Calculated properties

Within GGA-PBE, the (10-11) R8 Si surface (19.8 Å film, hydrogen-capped) is found to have a surface energy γ relative to the bulk crystal and gas-phase H<sub>2</sub> of 0.112 J/m2. Within GGA-PBE, the (111) Ge surface (6.7 Å film, hydrogen-capped) is found to have a surface energy γ relative to the bulk crystal and gas-phase H<sub>2</sub> of 0.287 J/m2. the (110) diamond cubic Sn surface (6.9 Å film, hydrogen-capped) was studied in GGA-PBE (remark: doubtful: it includes the strain energy of another functional's geometry), where its surface energy γ relative to the bulk crystal and gas-phase H<sub>2</sub> equals 0.486 J/m2. Within PET-OMat-S (machine-learned potential), the (11-20) surface of SiGe (R3m) (6.0 Å film, hydrogen-capped) is found to have a surface energy γ relative to the bulk crystal and gas-phase H<sub>2</sub> of 0.150 J/m2. Within PET-MAD-S 1.6 (machine-learned potential), the (010) surface of Ge5Si (Imm2) (12.1 Å film, hydrogen-capped) is found to have a surface energy γ relative to the bulk crystal and gas-phase H<sub>2</sub> of 0.438 J/m2. the (100) SnSi<sub>2</sub>Ge<sub>3</sub> surface (I-4m2) (8.1 Å film, hydrogen-capped) was studied in r²SCAN, where its surface energy γ relative to the bulk crystal and gas-phase H<sub>2</sub> equals 0.259 J/m2. Within vdW-DF-C09, the (100) surface of Sn2Ge3 (C2/m) (18.7 Å film, hydrogen-capped) (remark: doubtful: it includes the strain energy of another functional's geometry) is found to have a surface energy γ relative to the bulk crystal and gas-phase H<sub>2</sub> of 0.443 J/m2. The (11-20) surface of SnSiGe2 (R3m) (6.3 Å film, hydrogen-capped) was studied in GGA-PBE, where its surface energy γ relative to the bulk crystal and gas-phase H<sub>2</sub> equals 0.247 J/m2. Within PET-MAD-S 1.6 (machine-learned potential), the (11-20) surface of SiGe3 (R3m) (6.0 Å film, hydrogen-capped) is found to have a surface energy γ relative to the bulk crystal and gas-phase H<sub>2</sub> of 0.379 J/m2. the (010) SnSi<sub>3</sub> surface (Fmm2) (14.4 Å film, hydrogen-capped) was studied in GGA-PBEsol, where its surface energy γ relative to the bulk crystal and gas-phase H<sub>2</sub> equals 0.311 J/m2. the (110) 3C-SiC surface (6.2 Å film, hydrogen-capped) was studied in GGA-PBE, where its surface energy γ relative to the bulk crystal and gas-phase H<sub>2</sub> equals -0.093 J/m2. Within PET-MAD-S 1.6 (machine-learned potential), the (100) SnGe surface (Pmna) (6.4 Å film, hydrogen-capped) is found to have a surface energy γ relative to the bulk crystal and gas-phase H<sub>2</sub> of 0.453 J/m2. the (100) Ge<sub>4</sub>Si surface (C2/m) (11.6 Å film, hydrogen-capped) was studied in PET-OMat-S (machine-learned potential), where its surface energy γ relative to the bulk crystal and gas-phase H<sub>2</sub> equals 0.307 J/m2. The (11-20) surface of SnSi5 (P3m1) (7.9 Å film, hydrogen-capped) was studied in PET-MAD-S 1.6 (machine-learned potential), where its surface energy γ relative to the bulk crystal and gas-phase H<sub>2</sub> equals 0.191 J/m2. Within SCAN, the (100) SnSi<sub>2</sub> surface (I-4m2) (8.3 Å film, hydrogen-capped) (remark: doubtful: it includes the strain energy of another functional's geometry) is found to have a surface energy γ relative to the bulk crystal and gas-phase H<sub>2</sub> of 0.190 J/m2. the (11-20) Si<sub>3</sub>Ge<sub>2</sub>Sn surface (P3m1) (8.1 Å film, hydrogen-capped) was studied in GGA-PBE (remark: doubtful: it includes the strain energy of another functional's geometry), where its surface energy γ relative to the bulk crystal and gas-phase H<sub>2</sub> equals 0.180 J/m2. The (11-20) surface of Si2GeSn (P3m1) (8.1 Å film, hydrogen-capped) was studied in GGA-PBEsol, where its surface energy γ relative to the bulk crystal and gas-phase H<sub>2</sub> equals 0.208 J/m2. the (100) Si<sub>3</sub>GeSn<sub>2</sub> surface (Imm2) (4.1 Å film, hydrogen-capped) was studied in PET-MAD-S 1.6 (machine-learned potential), where its surface energy γ relative to the bulk crystal and gas-phase H<sub>2</sub> equals 0.346 J/m2. the (11-20) Sn<sub>2</sub>GeSi surface (R3m) (8.6 Å film, hydrogen-capped) was studied in RPBE, where its surface energy γ relative to the bulk crystal and gas-phase H<sub>2</sub> equals 0.234 J/m2. Within GGA-PBEsol, the (11-20) GeSi<sub>3</sub> surface (P3m1) (3.9 Å film, hydrogen-capped) (remark: doubtful: it includes the strain energy of another functional's geometry) is found to have a surface energy γ relative to the bulk crystal and gas-phase H<sub>2</sub> of 0.211 J/m2. the (100) Si<sub>5</sub>C surface (I-4m2) (5.4 Å film, hydrogen-capped) was studied in LDA (remark: doubtful: it includes the strain energy of another functional's geometry), where its surface energy γ relative to the bulk crystal and gas-phase H<sub>2</sub> equals -0.471 J/m2. the (001) SnGe<sub>3</sub> surface (C2/m) (21.5 Å film, hydrogen-capped) was studied in GGA-PBEsol, where its surface energy γ relative to the bulk crystal and gas-phase H<sub>2</sub> equals 0.601 J/m2. the (001) GeSi<sub>2</sub> surface (C2/c) (16.2 Å film, hydrogen-capped) was studied in PET-OMat-S (machine-learned potential), where its surface energy γ relative to the bulk crystal and gas-phase H<sub>2</sub> equals 0.105 J/m2. Within rSCAN, the (001) GeSi<sub>4</sub> surface (C2/m) (8.3 Å film, hydrogen-capped) (remark: doubtful: it includes the strain energy of another functional's geometry) is found to have a surface energy γ relative to the bulk crystal and gas-phase H<sub>2</sub> of 0.365 J/m2.